## ordered Ba₀.₈Sr₀.₂ (I4/m), (100)-oriented surface, d_slab = 10.8 Å
DFT (PBE) results
work function φ: 0.70 eV